DFT results

compound & symmetry & system & functional & remark & result \\
\hline
CaSb (calcium antimonide) & R3m & - & r2SCAN & - & volume 33.1 Å³/atom \\
PdSnSe₄ (palladium tin selenide) & P2/m & - & rVV10 & - & D(E) averaged from about 0.2 eV below to about 0.2 eV above EF 0.262 states/eV per atom; G_Hill 21.88 GPa; polycrystalline Young's modulus (Hill) 57.33 GPa; isotropic Poisson ratio (VRH) 0.310 \\
indium bismuthide (InBi) & P4/nmm & Re-on-In substitution, site fraction 1/16 & PBEsol & - & cell length a 4.806 angstrom; unit-cell parameter c 5.093 angstrom; ⟨d⟩ from the doped site to its 12 NNs 3.366 angstrom; relative change in mean atomic volume 0.696 % \\
Au₂SeCl₂ & P1̄ & - & r2SCAN+D3(BJ) & - & calculated widest DOS gap near the Fermi level EF 1.361 eV; calculated E_LUMO − E_HOMO 0.288 eV \\
Co-Pd-Ni compound CoPd₂Ni & P6̄m2 & - & r2SCAN & - & cell length a 2.675 angstrom; unit-cell parameter c 8.484 angstrom \\
thortveitite-type yttrium pyrosilicate & - & Hf-on-Y substitution, site fraction 1/6 & PBEsol & - & energy of substitution 2.69 eV \\
HfWSi (hafnium tungsten silicide) & - & (100) slab, thickness of about 10 Å, with substitution of the outermost Hf by Ta & MGGAC & - & D(E) averaged from about 0.2 eV below to about 0.2 eV above EF 0.601 states/eV per atom \\
BiGaO₃ (bismuth gallium oxide) & P1̄ & - & HSE06 & doubtful: it relaxed to a cell whose proportions differ from the given one's by over 8% & calculated widest DOS gap near the Fermi level EF 4.566 eV; calculated E_LUMO − E_HOMO 4.566 eV \\
Ti-Cr-Ga compound Ti₂CrGa₂ & P4/mbm & - & PBEsol+DMFT & - & maximum long-time d-shell magnetic moment in the paramagnetic phase 2.877 μ_B; max. instantaneous d moment 3.361 μ_B \\
YRh2Bi2 & Pmmn & (010) surface, 7.1 Å film & rev-vdW-DF2 & - & D(E) averaged from about 0.2 eV below to about 0.2 eV above EF 0.754 states/eV per atom \\
Ba-Au-Al compound Ba₆Au₂Al & Fmmm & (100) slab, d_slab = 8.5 Å & HISS & - & calculated band-gap energy 0.00 eV \\
Hf₂Zr₃S₇Se₃ & - & vanadium-on-Hf substitution (next to 2 S and 4 Se) in a sheet, site fraction 1/4 & r2SCAN & - & net spin magnetic moment per cell 1 μ_B; highest spin moment of any atom 1.187 μ_B \\
La-Pd-Zn-Al compound La₂Pd₄ZnAl₃ & C222 & - & r2SCAN & doubtful: a reported test of magnetic order or of stability may not show what is said of it & cell length a 6.077 angstrom; unit-cell edge length b 6.447 angstrom \\
Cs₂AgPbBr₆ (cesium silver lead bromide) & I4/m & - & HSE06 & - & D(E) averaged from about 0.4 eV below to about 0.4 eV above EF 0.132 states/eV per atom \\
Sc-Mn-Fe-Cu compound Sc₈MnFeCu₆ & Fmmm & - & N12 & doubtful: it includes the strain energy of another functional's geometry & enthalpy of formation -0.10 eV atom⁻¹ \\
SrCd₂Ge₂ (strontium cadmium germanide) & I4/mmm & neutral C in an interstitial position, 25 atoms per supercell, pure elements as reference & PBEsol & - & formation energy 2.88 eV \\
Cs-Rb-Bi compound Cs₃Rb₃Bi₂ & P3m1 & - & HSE06 & doubtful & calculated smallest valence-to-conduction band gap at the same k-point 0.546 eV \\
BaPt₄B₄ (barium platinum boride) & I4/m & Ga-on-B substitution, site fraction 1/12 & HLE17 & - & D(E) averaged from about 0.4 eV below to about 0.4 eV above EF 0.284 states/eV per atom \\
BaPdP (barium palladium phosphide) & P6̄m2 & (112̄0) slab, d_slab = 4.2 Å & r2SCAN+SOC & - & WF 2.67 eV \\
Ru-Cu-Al compound RuCuAl₄ & P4/mmm & - & PBEsol & - & volume 16.3 Å³/atom \\
Ba3SnN & P63/mmc & neutral N vacancy, 30-atom cell, from the pure elements & PET-OMat-S (machine-learned potential) & - & formation energy 0.51 eV \\
GeSi₄ & I4₁/amd & Al-on-Ge substitution, site fraction 1/10 & PBEsol & - & energy of substitution 0.97 eV \\
Mg2VI6 & P-31m & sheet, 1 layer & HSE12 & - & IP 6.94 eV \\
B20 cobalt monosilicide & P2₁3 & Mn-on-Si substitution, site fraction 1/16 & vdW-DF-cx & doubtful: it includes the strain energy of another functional's geometry & energy of substitution 1.87 eV \\